First-principles data

niobium cadmium antimonide (Nb<sub>2</sub>Cd<sub>3</sub>Sb<sub>4</sub>) (P-43m) by PET-OMAD-S (machine-learned potential) -> volume 28.3 A^3/atom
Se2S7 (P1) by PET-OMAD-S+D3(BJ) (machine-learned potential) -> volume 20.8 A^3/atom
2H-tungsten ditelluride by revTPSS -> directionally averaged hole effective mass (harmonic mean) 0.468 m₀
tungsten triselenide (WSe<sub>3</sub>) (P4/ncc) by PBE+D3(BJ) -> theoretical band gap E<sub>g</sub> 0.32 eV
Al<sub>2</sub>SeS (P6<sub>3</sub>mc), freestanding sheet, 3 layers by PBE+D3(BJ) -> cleaving energy 0.28 J m⁻²
Hg<sub>3</sub>S<sub>2</sub>Te(11-20) (P3m1), 4.4 Å film by r2SCAN meta-GGA -> IP 5.54 eV
CsCl-type RuHf(110), 11.4 Å film by DFT (PBE) (remark: doubtful: it includes the strain energy of another functional's geometry) -> E<sub>surf</sub> 2.35 J m⁻²
potassium tin lead iodide (K<sub>8</sub>SnPbI<sub>12</sub>) (P2/m) by PET-OMat-S+D3(BJ) (machine-learned potential) -> enthalpy of formation -1.50 eV per atom
tantalum niobium nitride (Ta<sub>5</sub>NbN<sub>6</sub>) (P-62m), (10-10)-oriented surface, 13.5 Å film by DFT (PBEsol) -> E<sub>surf</sub> 3.53 J m⁻²
Na4BrCl3 (Pm-3m) by DFT (PBE) -> theoretical band gap E<sub>g</sub> 4.74 eV
alpha-zirconium(11-20) (P6<sub>3</sub>/mmc), 4.8 Å film by r2SCAN meta-GGA (remark: doubtful: it includes the strain energy of another functional's geometry) -> E<sub>surf</sub> 1.76 J m⁻²; vs lab value: Zr (α (hcp), P63/mmc): mean surface energy 1.9 J/m²
chalcopyrite copper aluminum disulfide, neutral Al on the Cu site, 32-atom cell, from the pure elements by DFT (PBEsol) -> E<sub>f</sub> 2.59 eV
Bi<sub>4</sub>Sb<sub>4</sub>Se<sub>7</sub>STe<sub>4</sub>, freestanding sheet by SevenNet-l3i5+D3(BJ) (machine-learned potential) (remark: doubtful: the cell and its end members may not have kept one structure) -> alloy formation energy referenced to the corresponding BiSbSe<sub>2</sub>Te and BiSbS<sub>2</sub>Te sheets 1.116 meV/atom
Mo<sub>2</sub>Nb<sub>2</sub>Se<sub>5</sub>Te<sub>3</sub> (Pm), neutral Mo vacancy (site 1 of 2), 24-atom cell by PBE+D3(BJ) (remark: doubtful: the average over energy may be far from the value at the Fermi level itself, and can even change the other way) -> density of states within about 0.4 eV of the Fermi energy 0.662 states/eV per atom
SnSi<sub>5</sub>N<sub>8</sub> (Pm), neutral N vacancy (site 4 of 8), 28-atom cell, from the pure elements by DFT (PBEsol) -> E<sub>f</sub> 3.00 eV
NdMn₆Si₃Ge₃ (P3m1, #156) by MACE-MPA-0 (machine-learned potential) -> volume 14.3 A^3/atom
α-quartz germanium dioxide(0001) (P3<sub>2</sub>21), 9.5 Å film by rigid-ion Morse (force field) -> E<sub>surf</sub> 1.22 J m⁻²
Mg<sub>5</sub>S<sub>3</sub>Se<sub>2</sub>(11-20) (R3m), 4.1 Å film by HSE06 hybrid DFT -> IP 6.88 eV
magnesium zinc oxide (Mg<sub>3</sub>ZnO<sub>4</sub>) (Pm-3m) by r2SCAN meta-GGA -> Hill-averaged shear modulus G<sub>H</sub> 118.5 GPa, Young's modulus (Voigt–Reuss–Hill average) 289.4 GPa, mixing energy relative to MgO and ZnO in the Fm-3m structure -3.315 meV/atom, Poisson's ratio (Hill) 0.221, longitudinal sound velocity v<sub>l</sub> (polycrystalline) 8.614 km s⁻¹, transverse elastic wave velocity in the polycrystal 5.154 km s⁻¹
epsilon-Ti2N (P42/mnm), (100) surface, 9.9 Å film by DFT (PBE) -> vacuum work function 3.29 eV
L12 NbZn3 (Pm-3m) by SCAN -> density of states within about 0.4 eV of the Fermi energy 0.328 states/eV per atom
Ti<sub>3</sub>ZrGe<sub>4</sub>Si<sub>4</sub> (C222) by PET-OMat-S (machine-learned potential) -> enthalpy of formation -0.47 eV per atom
TaSiC<sub>2</sub> (P3m1) by SevenNet-0 (machine-learned potential) -> enthalpy of formation -0.15 eV per atom
Ta-W compound TaW (Cmme), (110)-oriented surface, 9.2 Å film by PET-OMAD-S (machine-learned potential) -> E<sub>surf</sub> 3.24 J m⁻²